DFT results

Calculations on Fe on Al's site at the 1/2⟨110⟩ 60° dislocation in Al (Fm-3m) (Burgers vector 1/2⟨110⟩, line along ⟨110⟩, glide plane (111), one defect per 8.5 Å of line) with DFT (PBEsol) yield a distance from Fe to its nearest atom (at the core) of 2.56 Å, a Löwdin charge of Fe (at the core) of 0.44 e, a distance of its best site from the core's centre of 2.9 Å and an excess Voronoi volume of its best site in the clean core of -2.3 %.
With DFT (r2SCAN), we obtain for Fe_B substitutional defect at a 90° Shockley partial with B core in boron arsenide (F-43m) (Burgers vector 1/6⟨112⟩, line along ⟨110⟩, glide plane (111), core structure: glide set, with the double-period reconstruction, one defect per 13.5 Å of line) a distance from Fe to its nearest atom (at the core, charge 0) of 2.26 Å, a Löwdin charge of Fe (at the core, charge 0) of 0.79 e, a Hirshfeld moment of Fe (at the core, charge 0) of 2.64 μB, a distance of its best site from the core's centre (charge 0) of 2.5 Å and an excess Voronoi volume of its best site in the clean core (charge 0) of 7.9 %.